Simulation summary

Formula & Space group & System & Method & Remark & Result \\
\hline
bixbyite In$_{2}$O$_{3}$ & - & O self-interstitial, spin magnetic moments of 1 and 0 μB in charge states +1 and 0, respectively & DD-r²SCAN & the host also self-traps holes; such barriers missed their lab check, and real ones can be far lower & Marcus barrier for hole capture in charge state 0 0.00 eV \\
β-Si$_{3}$N$_{4}$ & - & Se atom occupying a N lattice site, at the N site with 3 Si neighbors (average distance 1.74 Å), spin moment 0 μB in the -1 charge state and 1 μB in the -2 charge state, with the -1 charge state in a metastable structure & DFT-HSE06 & it has rearranged away from the named sites; one charge is never the lowest (negative U); such barriers missed their lab check, and real ones can be far lower & Marcus barrier for conduction-band electron capture by the -1 charge state 0.03 eV; Marcus barrier for hole capture in charge state -2 2.20 eV \\
diamond cubic Si & Fd-3m & Sn on Si's site next to interstitial H, net spin 0 μB at charge +1 and 1 μB at charge 0, in a metastable form at charge 0 & DD-r²SCAN & one charge is never the lowest (negative U); such barriers missed their lab check, and real ones can be far lower & Marcus barrier for conduction-band electron capture by the +1 charge state 0.03 eV \\
monoclinic HfO2 & P21/c & Mo on Hf's site, net spin 2 μB at charge 0 and 3 μB at charge -1 & DD-r²SCAN & the host also self-traps holes; such barriers missed their lab check, and real ones can be far lower & Marcus barrier for hole capture in charge state -1 1.44 eV \\